Relaxed structures from a DFT study of the reaction H2(g) + CH3* → H* + CH4(g) (exchange with a surface group; the molecule's H atom bonds to the surface group's C atom, and the rest of the molecule stays on the surface) at a surface Ga atom at the trench's edge on otherwise clean GaAs(001)-β2(2×4)

They can include metastable forms and reference structures, such as a clean host or a free molecule. Learned potentials proposed many of the starting structures, and made any amorphous part.

A slab (As56CGa44H30), relaxed in r2SCAN+rVV10 with the first 56 atoms held:
131
Lattice="15.9741 0 0 0 15.9741 0 0 0 25" pbc="T T F"
H 0.833 0 6
H 3.16 0 6
H 7.154 0 6
H 8.82 0 6
H 11.147 0 6
H 15.141 0 6
H 3.16 3.994 6
H 4.827 3.994 6
H 7.154 3.994 6
H 11.147 3.994 6
H 12.814 3.994 6
H 15.141 3.994 6
H 0.833 7.987 6
H 3.16 7.987 6
H 7.154 7.987 6
H 8.82 7.987 6
H 11.147 7.987 6
H 15.141 7.987 6
H 3.16 11.981 6
H 4.827 11.981 6
H 7.154 11.981 6
H 11.147 11.981 6
H 12.814 11.981 6
H 15.141 11.981 6
As 1.997 0 6.994
As 5.99 0 6.994
As 9.984 0 6.994
As 13.977 0 6.994
As 1.997 3.994 6.994
As 5.99 3.994 6.994
As 9.984 3.994 6.994
As 13.977 3.994 6.994
As 1.997 7.987 6.994
As 5.99 7.987 6.994
As 9.984 7.987 6.994
As 13.977 7.987 6.994
As 1.997 11.981 6.994
As 5.99 11.981 6.994
As 9.984 11.981 6.994
As 13.977 11.981 6.994
Ga 1.997 1.997 8.406
Ga 5.99 1.997 8.406
Ga 9.984 1.997 8.406
Ga 13.977 1.997 8.406
Ga 1.997 5.99 8.406
Ga 5.99 5.99 8.406
Ga 9.984 5.99 8.406
Ga 13.977 5.99 8.406
Ga 1.997 9.984 8.406
Ga 5.99 9.984 8.406
Ga 9.984 9.984 8.406
Ga 13.977 9.984 8.406
Ga 1.997 13.977 8.406
Ga 5.99 13.977 8.406
Ga 9.984 13.977 8.406
Ga 13.977 13.977 8.406
As 4.013 2.005 9.807
As 11.973 1.964 9.758
As 0.047 2.076 9.758
As 8.004 2.088 9.81
As 8.003 5.906 9.804
As 4.014 5.979 9.81
As 4.012 10 9.806
As 8.007 10.042 9.815
As 11.973 9.951 9.757
As 0.047 10.063 9.758
As 8.003 13.895 9.807
As 4.015 13.97 9.811
As 12.045 5.99 9.91
As 15.957 5.951 9.894
As 15.955 13.942 9.9
As 12.05 13.979 9.905
Ga 8.058 0.004 11.068
Ga 4.069 7.992 11.147
Ga 8.09 7.96 11.097
Ga 4.077 0.002 11.161
Ga 12.334 0.076 11.229
Ga 15.78 0.11 11.165
Ga 12.291 8.071 11.242
Ga 15.774 8.089 11.152
Ga 12.155 3.878 11.29
Ga 15.904 3.922 11.345
Ga 4.092 3.989 11.282
Ga 12.207 11.876 11.265
Ga 15.916 11.908 11.348
Ga 4.099 11.984 11.287
Ga 8.056 11.97 11.34
Ga 8.077 4.009 11.36
As 1.941 8.005 12.445
As 10.151 15.969 12.416
As 1.949 0.015 12.453
As 6.09 0.003 12.465
As 10.147 7.94 12.456
As 6.083 8 12.452
As 14.075 0.747 12.82
As 14.026 3.282 12.807
As 2.08 3.985 12.758
As 6.061 3.975 12.828
As 10.075 4.003 12.774
As 14.072 8.713 12.806
As 14.036 11.248 12.811
As 2.088 11.985 12.761
As 6.064 11.987 12.84
As 10.089 11.982 12.763
Ga 2.684 1.851 13.825
Ga 9.502 1.857 13.791
Ga 2.633 6.139 13.796
Ga 2.667 9.846 13.816
Ga 9.524 9.838 13.79
Ga 2.673 14.133 13.805
Ga 9.471 14.123 13.799
Ga 5.938 6.169 14.031
Ga 6.086 1.787 14.113
Ga 10.194 6.12 14.115
Ga 6.052 9.793 14.092
Ga 6.08 14.185 14.103
H 12.645 5.873 14.746
H 12.103 9.802 15.117
As 8.047 6.83 15.204
C 11.743 6.093 15.319
As 4.137 1.25 15.615
As 8.051 1.257 15.597
As 4.086 6.731 15.6
As 4.118 9.241 15.607
As 8.027 9.288 15.588
As 4.128 14.716 15.602
As 8.034 14.72 15.607
H 11.588 9.893 15.651
H 11.863 7.058 15.811
H 11.612 5.318 16.075
H 8 6.393 16.649

A slab (As56CGa44H30), relaxed in r2SCAN+rVV10 with the first 56 atoms held:
131
Lattice="15.9741 0 0 0 15.9741 0 0 0 25" pbc="T T F"
H 0.833 0 6
H 3.16 0 6
H 7.154 0 6
H 8.82 0 6
H 11.147 0 6
H 15.141 0 6
H 3.16 3.994 6
H 4.827 3.994 6
H 7.154 3.994 6
H 11.147 3.994 6
H 12.814 3.994 6
H 15.141 3.994 6
H 0.833 7.987 6
H 3.16 7.987 6
H 7.154 7.987 6
H 8.82 7.987 6
H 11.147 7.987 6
H 15.141 7.987 6
H 3.16 11.981 6
H 4.827 11.981 6
H 7.154 11.981 6
H 11.147 11.981 6
H 12.814 11.981 6
H 15.141 11.981 6
As 1.997 0 6.994
As 5.99 0 6.994
As 9.984 0 6.994
As 13.977 0 6.994
As 1.997 3.994 6.994
As 5.99 3.994 6.994
As 9.984 3.994 6.994
As 13.977 3.994 6.994
As 1.997 7.987 6.994
As 5.99 7.987 6.994
As 9.984 7.987 6.994
As 13.977 7.987 6.994
As 1.997 11.981 6.994
As 5.99 11.981 6.994
As 9.984 11.981 6.994
As 13.977 11.981 6.994
Ga 1.997 1.997 8.406
Ga 5.99 1.997 8.406
Ga 9.984 1.997 8.406
Ga 13.977 1.997 8.406
Ga 1.997 5.99 8.406
Ga 5.99 5.99 8.406
Ga 9.984 5.99 8.406
Ga 13.977 5.99 8.406
Ga 1.997 9.984 8.406
Ga 5.99 9.984 8.406
Ga 9.984 9.984 8.406
Ga 13.977 9.984 8.406
Ga 1.997 13.977 8.406
Ga 5.99 13.977 8.406
Ga 9.984 13.977 8.406
Ga 13.977 13.977 8.406
As 4.013 2.005 9.807
As 11.973 1.964 9.759
As 0.047 2.076 9.759
As 8.004 2.088 9.811
As 8.003 5.904 9.804
As 4.014 5.979 9.81
As 4.012 9.999 9.806
As 8.007 10.043 9.814
As 11.973 9.952 9.757
As 0.047 10.063 9.759
As 8.004 13.896 9.807
As 4.015 13.969 9.81
As 12.047 5.99 9.912
As 15.955 5.952 9.897
As 15.956 13.941 9.898
As 12.049 13.979 9.902
Ga 8.059 0.005 11.068
Ga 4.067 7.992 11.148
Ga 8.086 7.96 11.092
Ga 4.076 0.001 11.16
Ga 12.333 0.074 11.226
Ga 15.781 0.107 11.162
Ga 12.292 8.074 11.244
Ga 15.769 8.092 11.158
Ga 12.157 3.876 11.294
Ga 15.902 3.921 11.348
Ga 4.092 3.989 11.282
Ga 12.209 11.878 11.261
Ga 15.914 11.91 11.347
Ga 4.097 11.983 11.286
Ga 8.055 11.97 11.34
Ga 8.079 4.009 11.363
As 1.94 8.004 12.448
As 10.151 15.969 12.416
As 1.949 0.015 12.453
As 6.09 0.001 12.464
As 10.143 7.938 12.451
As 6.083 7.999 12.45
As 14.075 0.735 12.818
As 14.027 3.273 12.812
As 2.082 3.986 12.759
As 6.061 3.974 12.828
As 10.077 4.002 12.78
As 14.068 8.724 12.813
As 14.034 11.261 12.812
As 2.088 11.984 12.761
As 6.064 11.987 12.837
As 10.092 11.98 12.764
Ga 2.683 1.851 13.825
Ga 9.502 1.856 13.794
Ga 2.638 6.139 13.797
Ga 2.67 9.845 13.816
Ga 9.512 9.836 13.777
Ga 2.672 14.133 13.804
Ga 9.47 14.122 13.797
Ga 5.947 6.169 14.032
Ga 6.083 1.786 14.111
Ga 10.201 6.12 14.116
Ga 6.054 9.793 14.087
Ga 6.079 14.183 14.102
H 12.683 6.064 14.639
As 8.056 6.831 15.205
C 11.792 6.145 15.264
As 4.137 1.248 15.615
As 8.047 1.248 15.596
As 4.094 6.732 15.6
As 4.125 9.242 15.607
As 8.034 9.287 15.585
As 4.127 14.715 15.602
As 8.033 14.715 15.607
H 11.842 7.079 15.825
H 11.777 5.306 15.959
H 7.996 6.4 16.652
H 9.483 3.676 17.1
H 9.774 4.343 17.255

A slab (As56Ga44H26), relaxed in r2SCAN+rVV10 with the first 56 atoms held:
126
Lattice="15.9741 0 0 0 15.9741 0 0 0 25" pbc="T T F"
H 0.833 0 6
H 3.16 0 6
H 7.154 0 6
H 8.82 0 6
H 11.147 0 6
H 15.141 0 6
H 3.16 3.994 6
H 4.827 3.994 6
H 7.154 3.994 6
H 11.147 3.994 6
H 12.814 3.994 6
H 15.141 3.994 6
H 0.833 7.987 6
H 3.16 7.987 6
H 7.154 7.987 6
H 8.82 7.987 6
H 11.147 7.987 6
H 15.141 7.987 6
H 3.16 11.981 6
H 4.827 11.981 6
H 7.154 11.981 6
H 11.147 11.981 6
H 12.814 11.981 6
H 15.141 11.981 6
As 1.997 0 6.994
As 5.99 0 6.994
As 9.984 0 6.994
As 13.977 0 6.994
As 1.997 3.994 6.994
As 5.99 3.994 6.994
As 9.984 3.994 6.994
As 13.977 3.994 6.994
As 1.997 7.987 6.994
As 5.99 7.987 6.994
As 9.984 7.987 6.994
As 13.977 7.987 6.994
As 1.997 11.981 6.994
As 5.99 11.981 6.994
As 9.984 11.981 6.994
As 13.977 11.981 6.994
Ga 1.997 1.997 8.406
Ga 5.99 1.997 8.406
Ga 9.984 1.997 8.406
Ga 13.977 1.997 8.406
Ga 1.997 5.99 8.406
Ga 5.99 5.99 8.406
Ga 9.984 5.99 8.406
Ga 13.977 5.99 8.406
Ga 1.997 9.984 8.406
Ga 5.99 9.984 8.406
Ga 9.984 9.984 8.406
Ga 13.977 9.984 8.406
Ga 1.997 13.977 8.406
Ga 5.99 13.977 8.406
Ga 9.984 13.977 8.406
Ga 13.977 13.977 8.406
As 4.014 1.999 9.808
As 11.974 1.954 9.755
As 0.048 2.072 9.758
As 8.005 2.072 9.809
As 8.006 5.926 9.812
As 4.015 5.979 9.811
As 4.012 9.999 9.806
As 11.973 9.962 9.766
As 0.046 10.064 9.757
As 8.003 10.064 9.809
As 8.003 13.879 9.811
As 4.014 13.964 9.81
As 12.047 5.998 9.903
As 15.956 5.954 9.896
As 15.955 13.936 9.896
As 12.047 13.971 9.904
Ga 4.065 7.992 11.149
Ga 8.074 7.999 11.098
Ga 8.056 15.96 11.07
Ga 12.333 0.066 11.225
Ga 15.785 0.099 11.159
Ga 12.234 3.885 11.238
Ga 12.302 8.066 11.241
Ga 15.76 8.096 11.157
Ga 4.076 15.968 11.16
Ga 15.92 3.92 11.34
Ga 4.088 3.985 11.275
Ga 8.052 4.004 11.335
Ga 12.148 11.884 11.313
Ga 4.1 11.98 11.295
Ga 15.893 11.906 11.35
Ga 8.07 11.963 11.376
As 1.935 8.012 12.439
As 10.144 8.1 12.444
As 10.15 15.97 12.416
As 1.949 0.006 12.452
As 6.076 8.006 12.463
As 6.088 15.963 12.467
As 10.114 3.923 12.745
As 14.078 0.732 12.812
As 14.04 3.271 12.805
As 2.085 3.98 12.759
As 6.058 3.96 12.832
As 14.064 8.721 12.819
As 14.022 11.26 12.821
As 10.061 11.926 12.797
As 2.078 11.98 12.755
As 6.06 11.97 12.846
Ga 9.698 6.116 13.668
Ga 2.68 1.842 13.824
Ga 9.461 1.807 13.833
Ga 2.609 6.145 13.791
Ga 2.662 9.848 13.819
Ga 2.672 14.121 13.804
Ga 9.504 14.087 13.774
Ga 5.871 6.158 14.013
Ga 6.075 1.764 14.119
Ga 6.089 9.786 14.125
Ga 6.083 14.163 14.101
Ga 9.995 9.837 14.207
H 11.329 9.83 15.011
As 7.973 6.875 15.228
As 4.128 1.239 15.619
As 8.023 1.22 15.633
As 4.052 6.733 15.607
As 4.108 9.242 15.605
As 8.022 9.306 15.612
As 4.129 14.706 15.599
As 8.05 14.685 15.585
H 8.15 6.263 16.594

A slab (As56Ga44H26), relaxed in r2SCAN+rVV10 with the first 56 atoms held:
126
Lattice="15.9741 0 0 0 15.9741 0 0 0 25" pbc="T T F"
H 0.833 0 6
H 3.16 0 6
H 7.154 0 6
H 8.82 0 6
H 11.147 0 6
H 15.141 0 6
H 3.16 3.994 6
H 4.827 3.994 6
H 7.154 3.994 6
H 11.147 3.994 6
H 12.814 3.994 6
H 15.141 3.994 6
H 0.833 7.987 6
H 3.16 7.987 6
H 7.154 7.987 6
H 8.82 7.987 6
H 11.147 7.987 6
H 15.141 7.987 6
H 3.16 11.981 6
H 4.827 11.981 6
H 7.154 11.981 6
H 11.147 11.981 6
H 12.814 11.981 6
H 15.141 11.981 6
As 1.997 0 6.994
As 5.99 0 6.994
As 9.984 0 6.994
As 13.977 0 6.994
As 1.997 3.994 6.994
As 5.99 3.994 6.994
As 9.984 3.994 6.994
As 13.977 3.994 6.994
As 1.997 7.987 6.994
As 5.99 7.987 6.994
As 9.984 7.987 6.994
As 13.977 7.987 6.994
As 1.997 11.981 6.994
As 5.99 11.981 6.994
As 9.984 11.981 6.994
As 13.977 11.981 6.994
Ga 1.997 1.997 8.406
Ga 5.99 1.997 8.406
Ga 9.984 1.997 8.406
Ga 13.977 1.997 8.406
Ga 1.997 5.99 8.406
Ga 5.99 5.99 8.406
Ga 9.984 5.99 8.406
Ga 13.977 5.99 8.406
Ga 1.997 9.984 8.406
Ga 5.99 9.984 8.406
Ga 9.984 9.984 8.406
Ga 13.977 9.984 8.406
Ga 1.997 13.977 8.406
Ga 5.99 13.977 8.406
Ga 9.984 13.977 8.406
Ga 13.977 13.977 8.406
As 11.972 1.948 9.767
As 4.013 1.997 9.807
As 0.046 2.071 9.757
As 8.003 2.075 9.808
As 8.005 5.889 9.811
As 4.014 5.972 9.811
As 4.013 10 9.807
As 11.975 9.96 9.753
As 0.047 10.065 9.758
As 8.005 10.072 9.809
As 8.005 13.923 9.814
As 4.015 13.97 9.809
As 15.955 5.946 9.897
As 12.046 5.979 9.904
As 15.955 13.943 9.895
As 12.047 13.985 9.903
Ga 8.046 7.975 11.043
Ga 8.081 0.022 11.121
Ga 4.062 7.988 11.14
Ga 15.781 8.089 11.149
Ga 15.764 0.105 11.167
Ga 12.361 8.063 11.195
Ga 4.08 15.97 11.17
Ga 12.278 0.061 11.272
Ga 12.17 3.874 11.289
Ga 15.895 3.911 11.348
Ga 4.089 3.979 11.284
Ga 12.207 11.887 11.26
Ga 15.916 11.914 11.343
Ga 4.097 11.986 11.287
Ga 8.053 11.999 11.345
Ga 8.069 3.979 11.371
As 1.943 0.014 12.445
As 1.94 8.006 12.446
As 10.166 8.038 12.38
As 6.085 -0.001 12.476
As 10.126 0.067 12.473
As 6.081 7.995 12.455
As 14.065 0.728 12.824
As 14.024 3.265 12.818
As 10.085 3.85 12.785
As 6.055 3.935 12.837
As 2.076 3.97 12.755
As 14.078 8.724 12.808
As 14.035 11.261 12.807
As 2.086 11.991 12.758
As 6.061 11.996 12.843
As 10.092 12.009 12.768
Ga 9.731 6.056 13.632
Ga 2.677 1.837 13.836
Ga 2.611 6.125 13.786
Ga 2.663 9.855 13.807
Ga 9.5 9.882 13.785
Ga 2.667 14.142 13.809
Ga 9.462 14.163 13.811
Ga 5.871 6.131 13.995
Ga 6.043 9.801 14.081
Ga 6.079 14.192 14.127
Ga 6.115 1.746 14.165
Ga 9.975 1.755 14.264
H 11.343 1.831 15.007
As 7.998 6.849 15.185
As 4.115 1.246 15.627
As 8.016 1.242 15.648
As 4.067 6.731 15.593
As 4.118 9.239 15.598
As 8.035 9.287 15.59
As 4.111 14.711 15.614
As 8.022 14.708 15.638
H 8.196 6.292 16.573

A slab (As56Ga44H26), relaxed in r2SCAN+rVV10 with the first 56 atoms held:
126
Lattice="15.9741 0 0 0 15.9741 0 0 0 25" pbc="T T F"
H 0.833 0 6
H 3.16 0 6
H 7.154 0 6
H 8.82 0 6
H 11.147 0 6
H 15.141 0 6
H 3.16 3.994 6
H 4.827 3.994 6
H 7.154 3.994 6
H 11.147 3.994 6
H 12.814 3.994 6
H 15.141 3.994 6
H 0.833 7.987 6
H 3.16 7.987 6
H 7.154 7.987 6
H 8.82 7.987 6
H 11.147 7.987 6
H 15.141 7.987 6
H 3.16 11.981 6
H 4.827 11.981 6
H 7.154 11.981 6
H 11.147 11.981 6
H 12.814 11.981 6
H 15.141 11.981 6
As 1.997 0 6.994
As 5.99 0 6.994
As 9.984 0 6.994
As 13.977 0 6.994
As 1.997 3.994 6.994
As 5.99 3.994 6.994
As 9.984 3.994 6.994
As 13.977 3.994 6.994
As 1.997 7.987 6.994
As 5.99 7.987 6.994
As 9.984 7.987 6.994
As 13.977 7.987 6.994
As 1.997 11.981 6.994
As 5.99 11.981 6.994
As 9.984 11.981 6.994
As 13.977 11.981 6.994
Ga 1.997 1.997 8.406
Ga 5.99 1.997 8.406
Ga 9.984 1.997 8.406
Ga 13.977 1.997 8.406
Ga 1.997 5.99 8.406
Ga 5.99 5.99 8.406
Ga 9.984 5.99 8.406
Ga 13.977 5.99 8.406
Ga 1.997 9.984 8.406
Ga 5.99 9.984 8.406
Ga 9.984 9.984 8.406
Ga 13.977 9.984 8.406
Ga 1.997 13.977 8.406
Ga 5.99 13.977 8.406
Ga 9.984 13.977 8.406
Ga 13.977 13.977 8.406
As 4.013 2.005 9.807
As 11.973 1.965 9.759
As 0.047 2.079 9.758
As 8.005 2.088 9.81
As 8.003 5.905 9.804
As 4.013 5.98 9.809
As 4.013 10.001 9.805
As 8.007 10.042 9.815
As 11.973 9.951 9.758
As 0.048 10.064 9.757
As 8.004 13.895 9.807
As 4.014 13.969 9.811
As 12.047 5.991 9.913
As 15.955 5.954 9.896
As 15.957 13.942 9.897
As 12.049 13.98 9.902
Ga 8.059 0.005 11.069
Ga 4.066 7.992 11.145
Ga 8.086 7.959 11.095
Ga 4.077 0.001 11.16
Ga 12.333 0.074 11.226
Ga 15.78 0.109 11.16
Ga 12.299 8.073 11.245
Ga 15.768 8.093 11.158
Ga 12.164 3.877 11.292
Ga 15.901 3.922 11.348
Ga 4.09 3.989 11.281
Ga 12.21 11.878 11.26
Ga 15.914 11.911 11.345
Ga 4.097 11.984 11.287
Ga 8.054 11.97 11.341
Ga 8.075 4.01 11.361
As 1.94 8.008 12.445
As 10.15 15.972 12.417
As 1.948 0.014 12.452
As 6.09 0.002 12.464
As 10.148 7.944 12.452
As 6.08 7.998 12.45
As 14.075 0.736 12.816
As 14.027 3.273 12.814
As 2.08 3.987 12.759
As 6.059 3.972 12.827
As 10.076 4 12.773
As 14.069 8.726 12.816
As 14.036 11.262 12.811
As 2.086 11.985 12.759
As 6.064 11.988 12.839
As 10.092 11.982 12.765
Ga 2.682 1.851 13.824
Ga 9.498 1.857 13.799
Ga 2.632 6.142 13.795
Ga 2.669 9.847 13.816
Ga 9.511 9.839 13.784
Ga 2.67 14.133 13.805
Ga 9.467 14.125 13.797
Ga 5.932 6.166 14.029
Ga 6.083 1.785 14.113
Ga 10.162 6.118 14.091
Ga 6.051 9.792 14.086
Ga 6.077 14.186 14.104
H 11.372 6.13 15.058
As 8.041 6.826 15.198
As 4.135 1.247 15.614
As 8.046 1.256 15.603
As 4.086 6.734 15.599
As 4.121 9.244 15.608
As 8.028 9.284 15.585
As 4.126 14.713 15.602
As 8.032 14.719 15.609
H 8.013 6.385 16.642
